DFT results

Task: estimate the PBE result for trigonal cesium nonachlorodibismuthate.
Answer: theoretical density 3.62 g cm⁻³, ΔE vs. competing phases -23 meV per atom and E_coh 2.97 eV/atom
Measurements on Cs3Bi2Cl9 (Pnma) find a density of 3.848 g/cm³ (298 K).

Task: estimate the r2SCAN+U result for BaNi2TeO6 (P-31m).
Answer: theoretical density 5.11 g cm⁻³ and ΔE vs. competing phases 40 meV per atom

Task: estimate the r2SCAN+rVV10 result for SeO2 (P42/mbc).
Answer: theoretical density 4.24 g cm⁻³, ΔE vs. competing phases -197 meV per atom and E_coh 3.55 eV/atom
When SeO2 (P42/mbc) is measured, the density is 4.161 g/cm³ (selenolite, tetragonal, 299 K, X-ray diffraction).

Task: estimate the r²SCAN result for U4Ir7Si6 (Im-3m).
Answer: theoretical density 14.26 g cm⁻³, ΔE vs. competing phases 90 meV per atom, E_coh 6.72 eV/atom and density of states at the Fermi energy 0.59 per eV per atom

Task: estimate the PBE result for MgZn2-type KPb2.
Answer: theoretical density 6.84 g cm⁻³, ΔE vs. competing phases -11 meV per atom, E_coh 2.44 eV/atom and density of states at the Fermi energy 0.42 per eV per atom

Task: estimate the PBE result for Tl3Ag5Te4 (Pm).
Answer: theoretical density 7.76 g cm⁻³, ΔE vs. competing phases 26 meV per atom and E_coh 2.51 eV/atom

Q: What does r²SCAN give for trilithium heptaphosphide (R3m)?
A: The theoretical density is 1.88 g cm⁻³, the ΔE vs. competing phases is 60 meV per atom and the E_coh is 3.21 eV/atom.

Task: estimate the r2SCAN+rVV10 result for NaNbSe2 (P63/mmc).
Answer: theoretical density 5.64 g cm⁻³ and E_coh 4.53 eV/atom